## hexagonal Ti$_{2}$NbZn$_{6}$ (space group P6/mmm)
r²SCAN results
ħω_p: 2.89 eV
Fermi velocity v$_{F}$ (rms): 2.89 ×10⁵ m/s
ρ$_{0}$ × λ: 18.0 ×10⁻¹⁶ Ω m²
minimum plasma frequency: 1.96 eV
ħω_p (max): 4.17 eV
resistivity scaling figure of merit ρλ for the best axis: 9.06 ×10⁻¹⁶ Ω m²

## Ag5Ge2Te7 (space group C2)
r²SCAN+rVV10 results
ħω_p: 1.73 eV
Fermi velocity v$_{F}$ (rms): 2.92 ×10⁵ m/s
ρ$_{0}$ × λ: 53.1 ×10⁻¹⁶ Ω m²
minimum plasma frequency: 1.35 eV
ħω_p (max): 1.97 eV
resistivity scaling figure of merit ρλ for the best axis: 40.2 ×10⁻¹⁶ Ω m²

## hexagonal FeCoP (space group P$\bar{6}$2m)
r²SCAN results
magnetic moment on the iron atom: 2.24 Bohr magnetons
magnetic moment on the cobalt atom: 0.13 Bohr magnetons

## tetragonal Ca$_{2}$NiIr$_{3}$Si$_{4}$ (space group P$\bar{4}$m2)
r²SCAN results
CIELAB lightness L*: 81
CIELAB a*: 5
yellowness (b*): 10
chroma (C*$_{ab}$): 11

## monoclinic Li$_{2}$Cr(CO$_{3}$)(PO$_{4}$) (space group P2$_{1}$)
r²SCAN+U results
electron effective mass along b: 6.3 m₀

## monoclinic C$_{9}$H$_{4}$Cl$_{6}$O$_{4}$ (space group P2$_{1}$)
r²SCAN+rVV10 results
energy above hull (E$_{hull}$): 182 meV per atom
cohesive energy of the solid: 4.69 eV/atom
D$_{calc}$: 1.94 g/cm3

## Mo5Al (space group C2/m)
r²SCAN results
D(E$_{F}$): 0.53 per eV per atom

## orthorhombic CaMg$_{14}$MnO$_{16}$ (space group Pmmm)
r²SCAN+U results
spacing between the uppermost valence band and the next one of like spin: 0.55 eV